Simulation summary

compound  system  theory  remark  result
N on O's site in amorphous In-Ga-Zn oxide (In:Ga:Zn = 1:2:1)  at an O site originally bonded to Ga at 1.85 Å, Ga at 1.86 Å, In at 2.22 Å  HISS  a learned potential made the glass; not checked against measurements, and a related check on crystals missed; one site in one model; includes a lasting rearrangement of the glass  ΔE_rxn of O vacancy filling (½N2 reference, charge 0 → -1, EF = EC, negative when favored) -1.01 eV; ΔE_rxn of O vacancy filling (½N2 reference, charge +2 → -1, EF = EC, negative when favored) -1.00 eV
single adsorbed niobium atom on a pseudomorphic niobium double layer supported on Ta(110)  -  transition-state theory on r2SCAN+rVV10  not checked against measurements; functionals disagree on its spin; the added element's arrangement is assumed  single-path hopping rate in the most favourable direction at 25 °C 1.7e+08 s⁻¹; single-path hopping rate in the most favourable direction at 100 °C 1.1e+09 s⁻¹; single-path hopping rate in the most favourable direction at 250 °C 8.9e+09 s⁻¹; single-path hopping rate in the most favourable direction at 400 °C 2.9e+10 s⁻¹
As in place of one Al atom 2.5 Å below the Al/Sc-terminated Al3Sc(111) surface  -  rev-vdW-DF2  this method missed its lab check on pure metals  substitution energy of As for Al (As referenced to gas-phase AsH3 minus 3/2 H2, Al to solid Al) -1.17 eV; energy of segregation from the corresponding site 4.9 Å deep to this site (negative if favorable) -0.29 eV
non-crystalline In–Ga–Zn oxide with [In]:[Ga]:[Zn] = 2:2:1  Ga atom (bonded to 4 O at 1.83 to 1.91 Å), defect-free quenched configuration #1  LAK on r2SCAN geometries  such values missed their lab check; a learned potential made the glass  ⁷¹Ga C_Q 15.8 MHz